Simulation summary

TiSe (P-6m2, #187) by r²SCAN+rVV10 -> theoretical electronic band gap 0.00 eV
GaAl3Sb4 (I-42m) by r²SCAN+rVV10 -> formation enthalpy -0.23 eV per atom
Ta3Ga2N (P4_132, #213), temperature: 1600 by PET-MAD, by classical dynamics at 300 K -> linear thermal expansivity at room temperature by molecular dynamics using a universal machine-learned force field 7.0 ppm/K
MgBe2Se3 (Cc) by r2SCAN -> theoretical density 3.88 g/cc, energy relative to competing phases 49 meV/atom, cohesive energy (E_coh) 3.89 eV per atom
LaBiS3 (Pnma, #62) by r²SCAN+rVV10 -> formation enthalpy -1.47 eV per atom
Ru5Si3 (Pbam, #55), dilute-limit Rh incorporation by r2SCAN -> enthalpy of dissolution per Rh atom -0.63 eV, rhodium solution energy E_sol at saturation -0.08 eV, change in supercell volume due to one Rh atom 0.3 Å³
BaSnO2 (P21/c), (010) surface by r²SCAN+rVV10 -> depth of the conduction band minimum below the vacuum level in semilocal DFT 1.90 eV, ionization potential (semilocal DFT) 3.60 eV
MAB phase Mn2AlB2 by r2SCAN -> formation enthalpy -0.40 eV per atom
ZnZr8N4 (I4/m, #87), dilute-limit Mo incorporation by PBEsol -> E_sol(Mo_Zn) 0.48 eV, solution energy of Mo on the Zn site at saturation 0.58 eV, Mo_Zn defect relaxation volume ΔV_rel -3.2 Å³
chalcopyrite CuGaTe2 (I-42d), temperature: 300, carriers: holes, doping: 19 by AMSET in r²SCAN with spin-orbit coupling -> hole mobility at room temperature (AMSET) 267 cm² V⁻¹ s⁻¹, Seebeck coefficient calculated with AMSET at room temperature and a hole concentration of 10¹⁹ cm⁻³ 258 μV/K, peak thermoelectric power factor (PF) for holes calculated with AMSET at room temperature 25.0 μW/(cm K²) [measured: hole mobility = 40 cm²/(V s) (chalcopyrite, p-type)]
(40-1)-oriented Lu12TaSb3O28 surface (C2/m, #12) by r2SCAN -> surface formation energy 1.22 J/m^2
Mg2CdS3 (Fdd2, #43) by r²SCAN+rVV10 -> modulus of rigidity (G) 19 GPa, Young's modulus (Y) 52 GPa
Ca2Ga2O2Se3 (Pbcn, #60) by HSE06 -> formation enthalpy -1.71 eV per atom
IrGa4Al (I4/mcm, #140) by r2SCAN -> formation enthalpy -0.35 eV per atom
(010)-oriented AgScW2O8 surface (P2/c, #13) by r2SCAN -> surface formation energy 0.34 J/m^2
PbAl2O4 (Ama2), ion: O, by: vacancy, directions: 3 by r²SCAN (on a learned potential's structures, which DFT didn't relax again where its forces were small, with any size correction from that potential's own relaxations) (remark: here with no correction for the supercell's size) -> migration barrier Em for 3D O diffusion by the vacancy mechanism 1.76 eV
(001)-oriented Sr2P2O7 surface (P-1, #2), against: GaN by HSE06, as a correction to r²SCAN (remark: from the mean of two faces 0.4 eV apart) -> HSE06 ionization potential 7.06 eV, electron affinity χ calculated with HSE06 0.03 eV
Bi3(Se2O5)(SeO3)3F (P21) by HSE06 -> theoretical electronic band gap 4.88 eV
Ca2SiN2 (P4_2/mbc, #135) by r2SCAN -> theoretical density 3.01 g/cc, energy relative to competing phases 58 meV/atom, cohesive energy (E_coh) 4.87 eV per atom, density of states at the Fermi level 0.07 per eV per atom
(421)-oriented Cu5Sn2S7 surface (C2, #5) by r2SCAN (remark: on the first side of (421), O next to Sn, H to S) -> kinetic barrier to dissociation of surface-bound H2O with the r2SCAN meta-GGA 0.41 eV, r²SCAN transition state energy for dissociative chemisorption of H2O -0.758 eV, r2SCAN dissociative adsorption energy of H2O (adjacent fragments) -1.00 eV
CaPtGe2 (Immm) by r2SCAN -> modulus of rigidity (G) 46 GPa, Young's modulus (Y) 119 GPa
Ba8Sr23CaO32 (P4/mmm, #123) by PBE0 -> mean atomic volume 18.1 Å³/atom
Ca23NiHf4O32 (Cmmm, #65) by r2SCAN -> modulus of rigidity (G) 73 GPa, Young's modulus (Y) 180 GPa
La10MgTi7O30 (P3) by r2SCAN -> theoretical density 6.23 g/cc, energy relative to competing phases 16 meV/atom, cohesive energy (E_coh) 6.93 eV per atom